1. PdTeSe (P3m1), neutral Pd-on-Se antisite, 27-atom cell, from the pure elements: PET-MAD-S 1.6 (machine-learned potential) defect formation energy -0.06 eV
2. antifluorite magnesium germanide, (1 1 1)-oriented surface, 3.7 Å thick: DFT-PBE γ_surf 0.61 J m-2
3. BiNaO2 (C2/c, monoclinic): DFT-PBE smallest interatomic separation 2.137 angstrom
4. BiSb3Se3Te3 (Pm, monoclinic): LAK (remark: doubtful: the gap is so narrow that the bands may be inverted) effective mass of electrons 0.21 m₀
5. trigonal lithium niobate, (11-20)-oriented surface, 10.4 Å thick: PW91 E_vac − E_VBM 6.74 eV
6. Cs2Pt3S4 (Fmmm): GW (G₀W₀@PBEsol) theoretical energy band gap 2.54 eV
7. TiHf2C3 (P-3m1, trigonal), (10-10)-oriented surface, 11.1 Å thick: DFT-r2SCAN (remark: doubtful: it includes the strain energy of another functional's geometry) γ_surf 4.16 J m-2
8. BiCa8Sb3O2 (Amm2, orthorhombic): DFT (LDA) directionally averaged hole effective mass (harmonic mean) 0.232 m₀, mixing enthalpy with respect to I4/mmm Ca4Sb2O and I4/mmm Ca4Bi2O 0.618 meV/atom
9. HfZrS6 (Pm), sheet, 2 layers: PW91 (remark: doubtful) E_vac − E_VBM 6.02 eV
10. AlGa2InO6 (R3, rhombohedral), neutral Ga vacancy (VGa) (site 2 of 2), 40-atom supercell: DFT-PBE total magnetization of the cell 3 μ_B, maximum spin magnetic moment on a single atom 0.418 μ_B
11. β-gallium selenide (P63/mmc, hexagonal), Zn substitutional on Ga (ZnGa), (0001)-oriented, in-plane biaxial strain of -0.8%, 1 of 16 sites doped: PBE+D3 (remark: doubtful: it includes the strain energy of another functional's geometry) substitutional energy 0.62 eV
12. HfMoN2 (P-6m2), (11-20) surface, 5.9 Å film: revPBE (remark: doubtful: it includes the strain energy of another functional's geometry) γ_surf 2.08 J m-2
13. ordered NiGe0.5Si0.5 (P21/m, monoclinic): DFT-PBEsol cell length a 5.221 angstrom, b-axis lattice constant 3.376 angstrom, c lattice constant 5.654 angstrom, ρ 7.270 g/cm^3, mean NN distance 2.290 angstrom, β (conventional cell) 90.09 degrees
14. AlGaAs2 (P3m1): DFT-PBEsol cell length a 3.996 angstrom, c lattice constant 6.579 angstrom, ρ 4.500 g/cm^3, mean NN distance 2.451 angstrom, avg. distance from Al to its 4 NNs 2.453 angstrom
15. VInLi3NaO6 (P1, triclinic): DFT-PBEsol ΔHf -2.07 eV atom⁻¹
16. α-sodium cobalt oxide, (11-20)-oriented surface, 5.9 Å thick: DFT-PBE (remark: doubtful: the gap is so narrow that the bands may be crossed or inverted) theoretical energy band gap 0.02 eV
17. GaIn3Se2S2 (P3m1, trigonal), neutral In vacancy (VIn) (site 2 of 3), referenced to the elemental phases, 32 atoms per supercell, biaxial ε∥ = +1.5% in (0001): PBE+D3(BJ) defect formation energy 2.56 eV
18. ScNi2 (Fd-3m): DFT-PBEsol mean density of states in a window of roughly ±0.4 eV centred on EF 0.794 states/eV per atom
19. FeSb2, (010) film, about 13 Å thick, with P for the outermost Sb: DFT-PBEsol mean NN distance 2.385 angstrom, thickness t measured between outermost atomic centres 10.41 angstrom, distance from a substituted site to the nearest host atom in the film 2.135 angstrom
20. HfTiO4 (Pc), neutral O vacancy (site 2 of 4), 24-atom cell: DFT-PBE mean outward displacement of first-shell atoms from the defect site 0.003 angstrom, maximum host-atom displacement Δr_max 0.114 angstrom
21. MoTiGe2Si2 (C2, monoclinic): PET-OMAD-S (machine-learned potential) mean atomic volume 14.3 Å³/atom
22. beta-yttrium disilicate, (1 1 0)-oriented surface, 16.1 Å thick: DFT-PBEsol γ_surf 1.04 J m-2
23. heazlewoodite (nickel subsulfide), (10-11)-oriented surface, 12.0 Å thick: MACE-MPA-0 (machine-learned potential) γ_surf 0.74 J m-2
24. GeFe2O4 (I41/amd, tetragonal), Al substitutional on Ge (AlGe), 1 of 4 replaced: DFT-PBEsol mean density of states in a window of roughly ±0.4 eV centred on EF 0.443 states/eV per atom, DOS spin polarization near EF -97.99 %, total magnetization of the cell 33 μ_B, maximum spin magnetic moment on a single atom 3.637 μ_B
25. ordered Ge0.75Si0.25 (P3m1, trigonal), (11-20)-oriented surface, H-passivated thin film, t = 5.9 Å: DFT-HSE06 theoretical energy band gap 2.71 eV
26. Al8C3Si2Ge (Cm, monoclinic): PET-MAD-S 1.6 (machine-learned potential) mean atomic volume 15.9 Å³/atom
27. Ba2SrSc2S6 (I4mm): DFT-PBEsol effective mass of electrons 0.92 m₀
28. MnIrBr6 (C2/c): DFT (LDA) maximum spin magnetic moment on a single atom 3.663 μ_B
29. HfTa2W3C6 (Pm): PET-OMat-S (machine-learned potential) mean atomic volume 11.1 Å³/atom
30. KNi2S2 (I4/mmm): DFT-PBE ΔHf -0.61 eV atom⁻¹
31. SnGe2Se2Te (P3m1): PET-OMAD-S (machine-learned potential) lowest zone-center optical phonon frequency (negative if imaginary) 52.93 cm⁻¹
32. ordered W0.25Mo0.75N (P-6m2, hexagonal), S substitutional on N (SN) (next to 3 Mo and 3 W), 25% S-doped: DFT-r2SCAN mean density of states in a window of roughly ±0.4 eV centred on EF 0.523 states/eV per atom